Calculated properties

Within r²SCAN, NiZn<sub>7</sub> in No. 225 is found to have a DOS within ~0.2 eV of E<sub>F</sub> of 0.235 states/eV per atom.

La3LuBiSb3 in Amm2 was studied in BEEF-vdW, where its DOS within ~0.2 eV of E<sub>F</sub> equals 0.125 states/eV per atom.